InGaZnO4 in the amorphous phase, Zn atom (bonded to 5 O; 2.40 Å from the defect) at interstitial H (charge +1; as a hydroxyl; nearest metals Zn at 2.2 Å, Zn at 2.4 Å, Zn at 2.7 Å, In at 2.7 Å and In at 2.9 Å) / r²SCAN (remark: not checked against measurements; a learned potential made the glass; without the cell's charged background, about 0.2 eV higher per unit of positive charge; with the core hole its sign may differ) / initial-state Zn 1s binding-energy shift (relative to its element's mean in the defect-free film) -0.11 eV / initial-state Zn 1s binding-energy shift (relative to the same atom without the defect) 0.12 eV